Relaxed structures from a DFT study of the aqueous cleavage of the In-P bond of In(OH)2(H2O)-PH2 (a cluster model of InP) by acid hydrolysis with H3O⁺; 3 further explicit waters, hydrolysis

They can include metastable forms and fragments. Learned potentials proposed many of the starting structures.

An intermediate (15 H, 1 In, 7 O and 1 P atoms, charge +1, singlet), relaxed in B3LYP-D4 in a continuum of water:
24
pbc="F F F"
O -1.892 -1.441 -0.358
In -0.049 -0.073 -0.003
O 0.198 -1.213 3.509
O -1.014 0.389 1.797
P 2.106 1.51 0.384
O -1.115 1.662 -1.069
O -0.745 0.735 -3.536
O 0.865 -1.908 1.029
O 0.673 -0.73 -1.856
H -2.134 -1.53 -1.295
H -0.34 -0.544 2.987
H -2.695 -1.125 0.09
H -0.918 1.335 1.987
H 1.983 2.542 1.334
H 2.582 2.218 -0.736
H -2.048 1.751 -0.817
H -0.449 -1.787 3.947
H -1.1 1.47 -2.051
H -0.158 1.256 -4.104
H 3.279 0.869 0.824
H 0.731 -1.806 2.015
H 1.821 -1.995 0.887
H 0.564 -1.69 -1.935
H -0.147 0.105 -3.031

The products' complex (15 H, 1 In, 7 O and 1 P atoms, charge +1, singlet), relaxed in B3LYP-D4 in a continuum of water:
24
pbc="F F F"
O 1.024 1.029 -0.4
In 0.689 -1 -0.12
O 0.384 -3.026 0.034
O 1.48 -1.218 -2.281
P -1.872 2.105 1.801
O -1.117 1.685 -1.839
O -1.453 -0.776 -0.875
O 2.874 -1.254 0.608
O 0.005 -0.623 2.03
H 1.045 1.48 0.457
H 1.237 -3.476 0.133
H 1.404 -0.406 -2.81
H 1.03 -1.908 -2.797
H -1.248 3.252 1.249
H -2.939 2.053 0.87
H -0.281 1.606 -1.292
H 2.968 -1.778 1.422
H -1.644 2.378 -1.414
H -1.704 -1.434 -1.544
H -1.52 0.12 -1.315
H 3.318 -0.408 0.791
H -0.512 -1.361 2.396
H -2.586 2.793 2.813
H -0.584 0.168 2.083

The reactants' complex (15 H, 1 In, 7 O and 1 P atoms, charge +1, singlet), relaxed in B3LYP-D4 in a continuum of water:
24
pbc="F F F"
O -1.293 -2.403 -0.42
In -0.773 -0.058 -0.331
O 1.369 -1.063 2.613
O 1.176 -0.787 -0.016
P -3.113 0.645 -0.92
O 0.191 2.043 0.02
O -0.045 -0.043 -2.624
O -1.08 -0.186 1.982
O 2.721 1.314 -0.482
H -0.784 -2.937 0.213
H 1.992 -0.405 2.956
H 1.33 -1.593 -0.532
H -0.214 -0.445 2.404
H -2.675 1.613 -1.866
H -3.184 1.58 0.15
H 1.168 1.981 -0.169
H -0.165 2.713 -0.585
H 1.441 -1.006 1.616
H 3.352 1.43 0.245
H 0.613 -0.732 -2.821
H -1.326 0.669 2.371
H -2.226 -2.585 -0.216
H -0.757 -0.174 -3.271
H 2.281 0.43 -0.318
